Compound, Space group, System, Theory, Result
Ta2W3Si10 (tantalum tungsten silicide), C2/m, -, DFT-PBEsol, volume 13.8 Å³/atom
Cd6Se5Te, Pm, "zinc on the cadmium site (ZnCd) (site 5 of 6), 1 in every 12 substituted", PBEsol0, theoretical widest gap near the Fermi level 1.723 eV; theoretical gap between filled and empty levels 1.723 eV
Pd-Au-Ag compound Pd2Au2Ag3, C2/m, "(0 0 1) face, film thickness 12.5 Å", PET-OMAD-S (machine-learned potential), surface energy 1.29 J/m2
Rh-Ni compound Rh7Ni2, P-31m, -, hybrid DFT (HSE06), density of states within about 0.2 eV of the Fermi level 0.681 states/eV per atom; spin polarisation near the Fermi level 8.93 %; largest spin moment on one atom 1.351 μB